First-principles data

We ran DFT-r2SCAN on an O atom (bonded to 2 In and 2 Zn; 3.29 Å from the defect) at an O vacancy (charge 0; the missing O was bonded to 3 In and 1 Ga; nearest metals In at 1.9 Å, In at 2.1 Å, In at 2.3 Å, Ga at 2.9 Å and Zn at 3.3 Å) in amorphous In-Ga-Zn-O (In:Ga:Zn = 3:1:2) (remark: such values missed their lab check; a learned potential made the glass) and found that its quadrupole coupling C_Q of ¹⁷O is 2.53 MHz and its field-gradient asymmetry η is 0.77.
We ran DFT-r2SCAN on an O atom (bonded to 2 In and 2 Zn; 2.90 Å from the defect) at an O vacancy (charge 0; the missing O was bonded to 1 In and 3 Zn; nearest metals Zn at 1.9 Å, In at 2.2 Å, Zn at 2.3 Å, Zn at 2.3 Å and In at 3.3 Å) in amorphous In-Zn oxide (In:Zn = 2:1) (remark: such values missed their lab check; a learned potential made the glass; includes a lasting rearrangement of the glass) and found that its quadrupole coupling C_Q of ¹⁷O is 2.13 MHz and its field-gradient asymmetry η is 0.63.
When an O atom (bonded to 3 In; 1.50 Å from the defect) at an O vacancy holding two H (charge +2; as one H on metal and a hydroxyl; the missing O was bonded to 4 In; nearest metals In at 2.2 Å, In at 2.2 Å, In at 2.2 Å, In at 2.7 Å and In at 3.8 Å) in amorphous ternary oxide containing indium and gallium in a mole ratio of 3 to 1 is calculated with LAK on r²SCAN geometries (remark: such values missed their lab check; a learned potential made the glass), the quadrupole coupling C_Q of ¹⁷O is 4.10 MHz.
When an O atom (bonded to 2 In, 1 Ga and 1 Zn; 3.26 Å from the defect) at an O vacancy holding one H (charge +1; as H on metal; the missing O was bonded to 3 In and 1 Ga; nearest metals In at 2.3 Å, In at 2.4 Å, Ga at 2.4 Å, In at 2.5 Å and Ga at 2.8 Å) in amorphous In-Ga-Zn-O (In:Ga:Zn = 2:3:1) is calculated with LAK on r²SCAN geometries (remark: such values missed their lab check; a learned potential made the glass), the quadrupole coupling C_Q of ¹⁷O is -4.42 MHz.
When an O atom (bonded to 4 Zn; 2.82 Å from the defect) (the higher in coupling of 2 such) at interstitial H (charge -1; as H on metal; nearest metals Zn at 1.8 Å, In at 2.0 Å, Zn at 2.8 Å, Zn at 3.0 Å and In at 3.0 Å) in amorphous ternary oxide containing indium and zinc in a mole ratio of 1 to 2 is calculated with LAK on r²SCAN geometries (remark: such values missed their lab check; a learned potential made the glass; usually not the lowest form at this charge), the quadrupole coupling C_Q of ¹⁷O is 2.18 MHz.
When an O atom (bonded to 2 In and 1 Ga at 1.87 to 2.20 Å) in amorphous In-Ga-Zn oxide (In:Ga:Zn = 1:3:2) (defect-free, quenched sample 8) is calculated with DFT-r2SCAN (remark: such values missed their lab check; a learned potential made the glass), the quadrupole coupling C_Q of ¹⁷O is 3.97 MHz and the field-gradient asymmetry η is 0.31.
We ran LAK on r²SCAN geometries on an O atom (bonded to 4 Zn; 2.91 Å from the defect) at an O vacancy (charge 0; the missing O was bonded to 1 Ga and 3 Zn; nearest metals Zn at 1.6 Å, Ga at 1.6 Å, Zn at 1.8 Å, Ga at 3.0 Å and Zn at 3.0 Å) in amorphous ternary oxide containing gallium and zinc in a mole ratio of 1 to 1 (remark: such values missed their lab check; a learned potential made the glass) and found that its quadrupole coupling C_Q of ¹⁷O is 2.86 MHz.
We ran LAK on r²SCAN geometries on an O atom (bonded to 3 In and 1 Ga; 3.15 Å from the defect) at an O vacancy holding two H (charge +2; as one H on metal and a hydroxyl; the missing O was bonded to 1 In, 1 Ga and 1 Zn; nearest metals Ga at 1.7 Å, In at 2.3 Å, Zn at 2.4 Å, In at 3.3 Å and Zn at 3.4 Å) in amorphous In-Ga-Zn-O (In:Ga:Zn = 2:1:2) (remark: such values missed their lab check; a learned potential made the glass; the sign means little, as η is near 1) and found that its quadrupole coupling C_Q of ¹⁷O is 3.32 MHz.
We ran HSE06 on r²SCAN geometries on an O atom (bonded to 2 In and 1 Ga at 1.84 to 2.11 Å) in amorphous ternary oxide containing indium and gallium in a mole ratio of 1 to 1 (sample 7, generated by quenching, no defect introduced) (remark: such values missed their lab check; a learned potential made the glass) and found that its quadrupole coupling C_Q of ¹⁷O is 4.36 MHz.
We ran DFT-r2SCAN on an O atom (bonded to 3 Ga at 1.87 to 1.92 Å) in amorphous Ga$_2$O$_3$ (sample 6, generated by quenching, no defect introduced) (remark: such values missed their lab check; a learned potential made the glass) and found that its quadrupole coupling C_Q of ¹⁷O is 6.12 MHz and its field-gradient asymmetry η is 0.25.
We ran DFT-r2SCAN on an O atom (bonded to 2 In, 1 Ga and 1 Zn; 3.65 Å from the defect) at an O vacancy with one H 2.3 Å away (charge -1; as H on metal; the missing O was bonded to 1 In and 2 Ga; the metals nearest to the vacant site are Ga at 1.5 Å, Zn at 1.6 Å, Zn at 2.3 Å, Ga at 2.5 Å and Ga at 3.0 Å) in amorphous InGaZnO$_4$ (remark: such values missed their lab check; a learned potential made the glass; metals trap two of the electrons, and in HSE06 such forms are almost never as stable as charge +1) and found that its quadrupole coupling C_Q of ¹⁷O is -1.19 MHz and its field-gradient asymmetry η is 0.51.
When an O atom (bonded to 3 Ga; 3.69 Å from the defect) at an O vacancy holding one H (charge -1; as H on metal; the missing O was bonded to 1 In and 2 Ga; nearest metals Ga at 1.3 Å, Ga at 2.0 Å, In at 2.2 Å, Ga at 3.5 Å and Ga at 3.6 Å) in amorphous ternary oxide containing indium and gallium in a mole ratio of 1 to 5 is calculated with HSE06 on r²SCAN geometries (remark: such values missed their lab check; a learned potential made the glass; metals trap two of the electrons, and in HSE06 such forms are almost never as stable as charge +1), the quadrupole coupling C_Q of ¹⁷O is 4.94 MHz.
When an O atom (bonded to 3 In and 1 Zn; 3.29 Å from the defect) at interstitial H (charge +1; as a hydroxyl; nearest metals Zn at 2.5 Å, Zn at 2.5 Å, In at 2.6 Å, Zn at 2.9 Å and Zn at 2.9 Å) in amorphous ternary oxide containing indium and zinc in a mole ratio of 1 to 1 is calculated with LAK on r²SCAN geometries (remark: such values missed their lab check; a learned potential made the glass), the quadrupole coupling C_Q of ¹⁷O is 1.96 MHz.
We ran DFT-r2SCAN on an O atom (bonded to 2 In and 2 Ga; 2.99 Å from the defect) at an O vacancy holding two H (charge 0; as two H on metals; the missing O was bonded to 1 In, 1 Ga and 2 Zn; nearest metals Zn at 1.9 Å, Zn at 2.0 Å, In at 2.2 Å, Ga at 2.3 Å and Ga at 3.6 Å) in amorphous In-Ga-Zn-O (In:Ga:Zn = 1:4:1) (remark: such values missed their lab check; a learned potential made the glass; includes a lasting rearrangement of the glass) and found that its quadrupole coupling C_Q of ¹⁷O is -2.74 MHz and its field-gradient asymmetry η is 0.81.
When an O atom (bonded to 1 In, 1 Ga and 1 Zn at 1.82 to 2.21 Å) in amorphous In-Ga-Zn-O (In:Ga:Zn = 3:1:1) (sample 7, generated by quenching, no defect introduced) is calculated with DFT-r2SCAN (remark: such values missed their lab check; a learned potential made the glass), the quadrupole coupling C_Q of ¹⁷O is -4.54 MHz and the field-gradient asymmetry η is 0.45.
When an O atom (bonded to 2 Ga and 1 Zn at 1.87 to 1.97 Å) in amorphous In-Ga-Zn-O (In:Ga:Zn = 1:3:6) (sample 7, generated by quenching, no defect introduced) is calculated with HSE06 on r²SCAN geometries (remark: such values missed their lab check; a learned potential made the glass; the sign means little, as η is near 1), the quadrupole coupling C_Q of ¹⁷O is 4.10 MHz.
We ran DFT-r2SCAN on an O atom (bonded to 2 In and 1 Ga; 2.66 Å from the defect) at interstitial H (charge -1; as a hydroxyl; nearest metals In at 2.6 Å, Ga at 2.7 Å, In at 2.8 Å, Ga at 2.8 Å and In at 2.8 Å) in amorphous In-Ga-Zn-O (In:Ga:Zn = 2:2:1) (remark: such values missed their lab check; a learned potential made the glass; metals trap two of the electrons, and in HSE06 such forms are almost never as stable as charge +1; includes a lasting rearrangement of the glass) and found that its quadrupole coupling C_Q of ¹⁷O is -4.00 MHz and its field-gradient asymmetry η is 0.82.
We ran DFT-r2SCAN on an O atom (bonded to 2 In and 1 Zn; 2.87 Å from the defect) at an O vacancy holding one H (charge -1; as H on metal; the missing O was bonded to 2 In and 2 Zn; nearest metals In at 1.7 Å, In at 2.1 Å, Zn at 2.3 Å, Zn at 2.3 Å and In at 3.2 Å) in amorphous In-Ga-Zn-O (In:Ga:Zn = 4:2:3) (remark: such values missed their lab check; a learned potential made the glass; metals trap two of the electrons, and in HSE06 such forms are almost never as stable as charge +1) and found that its quadrupole coupling C_Q of ¹⁷O is 5.57 MHz and its field-gradient asymmetry η is 0.42.
When an O atom (bonded to 1 In and 3 Zn; 3.46 Å from the defect) at an O vacancy with one H 3.7 Å away (charge -1; as H on metal; the missing O was bonded to 2 In and 2 Zn; the metals nearest to the vacant site are Zn at 1.8 Å, In at 2.0 Å, Zn at 2.3 Å, In at 2.7 Å and In at 3.4 Å) in amorphous In-Ga-Zn-O (In:Ga:Zn = 5:1:6) is calculated with HSE06 on r²SCAN geometries (remark: such values missed their lab check; a learned potential made the glass; it may ionize in a larger cell; metals trap two of the electrons, and in HSE06 such forms are almost never as stable as charge +1), the quadrupole coupling C_Q of ¹⁷O is 3.21 MHz.
We ran LAK on r²SCAN geometries on an O atom (bonded to 3 In and 1 Zn; to 3 In without the defect; 2.89 Å from the defect) at interstitial H (charge -1; as a hydroxyl; nearest metals In at 2.7 Å, In at 2.7 Å, In at 2.9 Å, In at 3.3 Å and In at 3.3 Å) in amorphous ternary oxide containing indium and zinc in a mole ratio of 5 to 1 (remark: such values missed their lab check; a learned potential made the glass; metals trap two of the electrons, and in HSE06 such forms are almost never as stable as charge +1; includes a lasting rearrangement of the glass) and found that its quadrupole coupling C_Q of ¹⁷O is -3.25 MHz.
We ran HSE06 on r²SCAN geometries on an O atom (bonded to 2 Ga and 1 Zn; 3.23 Å from the defect) at interstitial H (charge -1; as H on metal; nearest metals Ga at 1.5 Å, Ga at 2.7 Å, Ga at 2.8 Å, Ga at 3.2 Å and Zn at 3.4 Å) in amorphous Ga-Zn oxide (Ga:Zn = 5:1) (remark: such values missed their lab check; a learned potential made the glass; usually not the lowest form at this charge) and found that its quadrupole coupling C_Q of ¹⁷O is 6.02 MHz.
When an O atom (bonded to 4 Zn; 3.93 Å from the defect) at interstitial H (charge -1; as a hydroxyl; nearest metals Zn at 2.4 Å, Zn at 2.4 Å, Zn at 2.6 Å, Zn at 2.8 Å and In at 2.9 Å) in amorphous ternary oxide containing indium and zinc in a mole ratio of 1 to 5 is calculated with HSE06 on r²SCAN geometries (remark: such values missed their lab check; a learned potential made the glass; it may ionize in a larger cell; metals trap two of the electrons, and in HSE06 such forms are almost never as stable as charge +1), the quadrupole coupling C_Q of ¹⁷O is 5.35 MHz.
We ran HSE06 on r²SCAN geometries on an O atom (neighbours Zn at 1.86 Å (which has 3 O), In at 2.12 Å (4 O), In at 2.15 Å (6 O); 2.6 Å from the defect) at an O vacancy with one H 2.6 Å away (charge -1; as H on metal; the missing O was bonded to 3 In; the metals nearest to the vacant site are In at 1.9 Å, In at 2.2 Å, In at 2.3 Å, In at 2.9 Å and Zn at 3.2 Å) in amorphous In-Ga-Zn-O (In:Ga:Zn = 10:1:1) (remark: such values missed their lab check; a learned potential made the glass; it may ionize in a larger cell; metals trap two of the electrons, and in HSE06 such forms are almost never as stable as charge +1) and found that its quadrupole coupling C_Q of ¹⁷O is 5.71 MHz and its field-gradient asymmetry η is 0.25.
We ran LAK on r²SCAN geometries on an O atom (bonded to 2 In and 2 Ga; 2.32 Å from the defect) at an O vacancy (charge +2; the missing O was bonded to 3 In; nearest metals In at 2.3 Å, In at 2.6 Å, Ga at 2.9 Å, In at 3.3 Å and Ga at 3.4 Å) in amorphous ternary oxide containing indium and gallium in a mole ratio of 2 to 1 (remark: such values missed their lab check; a learned potential made the glass) and found that its quadrupole coupling C_Q of ¹⁷O is 2.81 MHz.